r²SCAN+rVV10 predicts that regular aluminum-oxygen bond near the interface of amorphous Al₂O₃ on amorphous In₃GaZn₂O₈ (2.8 Å into the amorphous Al2O3 from interface 2, total charge 0, reaction: Al-O + H2 → Al-H + H-O) (remark: one path at one site in one model; the products have a lower arrangement; not checked against measurements) has a back-reaction barrier, E_b,rev of 0.06 eV and a reaction energy of 0.56 eV.
ωB97M-V//ωB97X-D3(BJ) predicts that the dissociative attachment process e + SCl₃ → Cl + SCl₂⁻ in the gas phase (remark: not checked against measurements) has an E_th (thermochemical, 0 K) of -1.29 eV.
HSE06 on r²SCAN+rVV10 geometries gives polar orthorhombic (Pca21) HfO2 with Al on 6.25% of the cation sites, Sc on 6.25% of the cation sites and compensating vacancies on 3.12% of the O sites (stress-free, one quasi-random Hf28Al2Sc2O62 cell) (remark: not checked against measurements) a calculated E_gap (counting any defect levels) of 5.74 eV.
r²SCAN on r²SCAN+rVV10 geometries gives an O atom (in C2H6InO3; bonded to H and O; accepting 2 H bonds from O, donating an H bond to O) of the adsorbed product of the step O-InMe2* + O3 → O-InMe(CH2-OOOH)* (earlier: InMe3 binds at O-H and loses Me as CH4) on (101) face of alpha-cristobalite SiO₂ carrying 4.9 hydroxyls per square nanometre as single silanols (surface concentration Γ = 0.61 nm⁻²) (remark: the product may have lower forms) a Bader charge on O in the ground state of -0.69 e, a Bader atomic charge q(O) in the core-hole final state, hole charge counted of -0.43 e and a core-hole-induced increase in the adsorbate's Bader electron count (overestimates CT) of 0.14.
PBE0-D3(BJ)//ωB97X-D3(BJ) gives the gas-phase dissociative electron attachment e⁻ + BF2(OH) → BF2 + OH⁻ (remark: not checked against measurements) an E_th (thermochemical, 0 K) of 4.69 eV.
PBE0-D3(BJ) gives the gas-phase reaction WO(OEt)4 → WO(OEt)3 + OEt (remark: not checked against measurements) a bond strength as the dissociation enthalpy at T = 298 K of 349.2 kJ mol⁻¹ and a reaction entropy at 298 K and 1 bar of 211 J/(mol K).
DFT (r2SCAN) gives an O atom (bonded to 3 In and 1 Ga at 1.90 to 2.41 Å) in amorphous In-Ga-Zn oxide (In:Ga:Zn = 5:1:6) (defect-free, quenched sample 3) (remark: such values missed their lab check; a learned potential made the glass) a NQCC C_Q for ¹⁷O of 2.75 MHz and an asymmetry parameter of the nuclear quadrupole interaction of 0.15.
optB88-vdW//rev-vdW-DF2 predicts that CH3NHCH2CH2 adsorbed on Ni/Si-terminated NiSi(111) (remark: the same calculation in rev-vdW-DF2 missed its lab check) has a formation energy taking CH₄(g), NH₃(g) and H₂(g) as reference states of 0.96 eV.
r²SCAN+rVV10 on rescaled rev-vdW-DF2 geometries predicts that Cl in place of one Si atom 3.1 Å below the Si-terminated C54-TiSi2(111) surface (axes a < b < c) (remark: the same calculation in rev-vdW-DF2 missed its lab check on pure metals; the clean surface is partly reconstructed) has a ΔE for host + HCl(g) → host with Cl replacing one Si + ½ H₂(g) + Si(s) of 2.12 eV and a segregation energy relative to the equivalent site 4.4 Å below the surface (negative if this site is favored) of -0.04 eV.
rev-vdW-DF2 with HSE06 band edges predicts that interstitial O in CuAu-ordered GaAlAs2 (P-4m2) (an ordered alloy, with the pure elements as reservoirs) (remark: a lower state may be missing; not checked against measurements) has a ΔH_f (E_F = E_VBM + E_g/2) of -1.54 eV and an energetically most favorable charge state, Fermi level halfway between VBM and CBM of 0.00 e.
r²SCAN+rVV10 gives the etch step F2(g) → F (on a further Ge and a further Ge) + F (on its neighbour Si), with the surface's Ge-Ge parted (the first reaction of F2 near the Ge-Si back bond of (*Si)2GeF2; once the site has reacted with 1 F2) on Si0.5Ge0.5(100)-(2×1), with one F on each dimer atom (at a site where one Ge atom starts bonded to F at 1.72, F at 1.77, Si at 2.39, Si at 2.40 Å, 1.22 nm² cell) (remark: this method missed its lab check on barriers; another bond may react more easily; one random arrangement of the alloy; the saddle may be that of another motion) an intrinsic activation energy (relative to the adsorbed reactant) of 0.04 eV, an E_TS − E_separated reactants of -0.20 eV, a transition-state energy relative to the final state, E_TS − E_FS of 5.21 eV and an overall energy barrier (largest energy rise from any state to any later state) of 0.04 eV.
hybrid DFT (HSE06) predicts that the polar Pca2₁ phase of Hf₀.₇₅Zr₀.₂₅O₂ with 6.25 cat.% Ga and compensating vacancies on 1.56% of O sites (unstressed, one Hf₂₃Zr₇Ga₂O₆₃ special quasi-random structure, single-domain, long axis labelled 1, positive 3 along the polarization relative to the fluorite parent phase) (remark: not checked against measurements) has an elastic constant C44 of 81 GPa, an elastic constant C55 of 63 GPa and an elastic constant C66 of 105 GPa.
DFT (r2SCAN) gives a H–N defect pair (Hᵢ–Nᵢ) in GaN (charge 0, C1 symmetry, local vibrational mode: the 7th highest of 8, in a phonon gap) (remark: its lab check passed, but had no case like this) a vibrational frequency in the harmonic approximation of 479 1/cm, an ω_harm (defect H → D) of 470 1/cm, a ν̃_harm (¹⁴N → ¹⁵N at the defect's N) of 475 1/cm and a harmonic vibrational frequency with one ¹⁴N atom 1.02 Å from the defect's H replaced by ¹⁵N of 472 1/cm.
transition-state theory on HSE06-D3(BJ)//r²SCAN+rVV10 predicts that the reaction [C5H8O2]H* + RuO4 → [C5H8O2]ORuO2(OH)* at a full inhibitor layer of pivalic acid (bound by tBuCOOH + NH2* → C5H9O2* + NH3; 3.4 per nm²) on NH₂/NH-terminated amorphous Si₃N₄ (4.3 NH₂/nm², 4.3 NH/nm²) (supercell area 1.16 nm², p_gas = 10 Pa) (remark: not checked against measurements; an unconfirmed saddle; its edge-sharing tetrahedra may be unusually reactive; one patch of a glass that a learned potential made; the slab has a lower form; with estimated vibrations) has a decadic logarithm of the reverse reaction rate constant, k in s⁻¹, at 250 °C of -11.6 and a log10 of the reactive sticking coefficient at 250 °C of -11.2.
PBE0-D3(BJ)//ωB97X-D3(BJ) predicts that the gas-phase dissociative ionization e⁻ + InH2(NEt2) → InH(NEt2) + H⁺ + 2 e⁻ (remark: not checked against measurements) has an E_th (thermochemical, 0 K) of 16.53 eV.
DFT (r2SCAN) gives a monolayer of SnTe isostructural with SnS (+4% in-plane biaxial strain, relaxed starting from a polar phase) (remark: not checked against measurements) a valence band edge E_v relative to the vacuum above the top surface of -4.811 eV and a conduction band minimum relative to the top vacuum level of -3.516 eV.
rev-vdW-DF2 on r²SCAN+rVV10 geometries gives the reaction Si-O + HF → Si-F + H-O of one molecule with one Si-O bond in Si₃₀B₈O₇₂ model of borosilicate glass with four B for every 15 Si (single reaction site chosen for low E_product, 1.63 Å bond, first shell of attacked Si: 4 O, of leaving O: 1 B and 1 Si, θ(Si–O–B) = 137°) (remark: barely checked against measurements; the glass is a bond-switching model; probably about 0.2 eV too low, to judge by coupled cluster on molecules) a relative TS energy ΔE_TS (w.r.t. the gas-phase reactant and guest-free glass) of 0.63 eV and an activation energy E_a from the lowest-energy pre-reaction state at the bond of 0.81 eV.
r²SCAN+rVV10 predicts that Pbcn-HfO₂ containing 6.25 at.% Y (cation basis) and 3.12 at.% F (anion basis) (0 GPa, Hf₃₀Y₂O₆₂F₂ quasirandom supercell, single configuration) has a mean atomic charge of Y from Bader analysis of 2.28 e, a mean atomic charge of Hf from Bader analysis of 2.74 e, a mean atomic charge of O from Bader analysis of -1.37 e and a mean atomic charge of F from Bader analysis of -0.82 e.
scalar-relativistic LDA gives the phosphorus–calcium neutral-atom pair in isolation (collision: head-on, energy: CM frame, electronic state: lowest found) (remark: not checked against measurements) a minimum approach distance at an energy of 1000 eV of 0.4397 angstrom and a minimum approach distance at an energy of 3000 eV of 0.2818 angstrom.
transition-state theory on optB88-vdW//r²SCAN+rVV10 predicts that the reaction [C4H9S]* + MoO2Cl2 → Cl* + [C4H9S]MoO2Cl at a full inhibitor layer of butanethiol (bound by BuSH → C4H9S* + ½ H2; 5.4 per nm²), less one molecule per cell, on bare Pt(111) (1.67 nm² cell, gas at 10 Pa) (remark: not checked against measurements; from a constrained structure, not a true saddle; the products lie above the transition state; the top may be a constrained point on the way into the layer; with estimated vibrations) has a log10 of the reactive sticking coefficient at 400 °C of -9.2.
r²SCAN+rVV10 predicts that free-standing pristine monolayer 1T-PtSe2 (in a periodic sheet of 48 atoms) has a total spin magnetic moment of 0.00 μB and a radius of the widest straight channel through the sheet (to the nuclei) of 1.22 Å.
PBE0-D3(BJ)//ωB97X-D3(BJ) gives the gas-phase electron-impact dissociative ionization e + CH₂SH → HSCH⁺ + H + 2e (parent molecule: sulfanylmethyl radical) (remark: not checked against measurements) an E_th (thermochemical, 0 K) of 12.40 eV.
hybrid DFT (HSE06) gives an O vacancy in amorphous Ga2O3 (mean over 25 sites with 3 Ga around the O site) (remark: a learned potential made the glass; not checked against measurements; the RPA puts such levels lower in energy) a (+2/0) level depth below E_C, both charge states fixed at one site of 0.78 eV.
r²SCAN + transition-state theory gives H interstitial in low-density amorphous InGaZnO₄ (5.24 g/cm³) (simulation cell of 168 atoms, sample ID 5) (remark: a learned potential made the glass; the activation energy is too high, to judge by measurements) an Arrhenius E_a of defect diffusivity D, charge +1, 100–400 °C of 0.96 eV and a log10 of the pre-exponential factor of the diffusion coefficient in cm²/s, q = +1, from 100 to 400 °C of -2.2.
r²SCAN+rVV10 gives TaCl5 adsorbed on a free sheet of graphene (coverage 0.77 per nm², intact) (remark: not checked against measurements) a ΔE_ads (negative means binding) of -0.48 eV.
PBEsol ΔSCF on r²SCAN+rVV10 geometries predicts that a surface Ir atom (bonded to 9 Ir, and to N of the adsorbate; 0.3 Å above the adsorbate-free surface's top heavy atom) beside reacted NF3 (split into FN (on Ir) and 2 × F (on Ir)) on bare Ir(111) surface (surface concentration Γ = 0.98 nm⁻²) (remark: its lab check passed, but had no case like this; other products may be lower) has a BE(Ir 4f7/2) relative to the Fermi edge with single-line experimental calibration of 61.19 eV and an Ir 4f7/2 chemical shift referenced to the substrate's own Ir 4f7/2 line of 0.38 eV.
DFT (r2SCAN) gives an O atom (bonded to 2 In, 1 Ga and 1 Zn; 3.52 Å from the defect) at an O vacancy (charge +2; the missing O was bonded to 2 In, 1 Ga and 1 Zn; nearest metals Zn at 1.9 Å, In at 2.3 Å, In at 2.5 Å, Ga at 2.5 Å and Ga at 3.6 Å) in amorphous 10:1:1 indium-gallium-zinc oxide (remark: not checked against measurements; a learned potential made the glass; without the cell's charged background, about 0.2 eV higher per unit of positive charge; with the core hole its sign may differ) an initial-state contribution to the O 1s binding energy shift from the average over O atoms in the defect-free film of 0.12 eV and an initial-state O 1s core-level binding energy shift relative to the same atom in the defect-free structure of 0.01 eV.
r²SCAN+rVV10 gives ethanethiol on the clean Ta(110) surface (molecular adsorption, coverage 0.81 nm⁻²) (remark: at best metastable, as a reacted form is lower in r2SCAN+rVV10) a min. d(S–Ta), adsorbate S to surface Ta of 2.50 angstrom, a largest adsorption-induced change in S-C bond length of 0.024 angstrom and a largest adsorption-induced change in S-H bond length of 0.021 angstrom.
RPBE predicts that the Ca monovacancy on C15 Al₂Ca(111) with Ca termination (surface atoms repositioned to the most stable arrangement identified in the cell of the ideal termination) (remark: the same calculation in r2SCAN missed its lab check on pure metals' adatoms; this form of the face wouldn't be stable in equilibrium) has a migration energy of 0.44 eV.
LAK on r²SCAN geometries predicts that an O atom (bonded to 2 In and 2 Zn; 3.06 Å from the defect) at an O vacancy (charge 0; the missing O was bonded to 1 In, 1 Ga and 1 Zn; nearest metals Ga at 1.5 Å, In at 1.7 Å, Zn at 2.0 Å, Ga at 3.1 Å and Zn at 3.5 Å) in amorphous 2:1:1 indium-gallium-zinc oxide (remark: such values missed their lab check; a learned potential made the glass) has a NQCC C_Q for ¹⁷O of -1.61 MHz.
r²SCAN on HSE06 geometries predicts that N on O's site next to interstitial F in bixbyite In2O3 (Ia-3) (charge -1, spin 1/2, about C1 symmetry, nucleus: In with 5 O at 2.14 to 2.29 Å and 1 N at 2.18 Å, 2.18 Å from the atom with the most spin) (remark: a lower, rearranged state exists; the sign means little, as η is near 1) has a ¹¹⁵In nuclear quadrupole coupling constant of 85.0 MHz.
r²SCAN+rVV10 gives NH₃ on Mo(110) with one threefold-hollow O per two surface Mo atoms in a (2×1) arrangement (molecular adsorption, coverage 0.89 nm⁻²) a deformation energy of the surface of 0.21 eV, a deformation energy of the adsorbate of 0.01 eV, a ΔE_int of the deformed adsorbate and slab of -1.41 eV, an E_ads,nl (nonlocal dispersion part of the adsorption energy) of -0.19 eV, a change in zero-point vibrational energy on adsorption of 0.12 eV and a largest harmonic wavenumber of the adsorbed species of 3541 1/cm.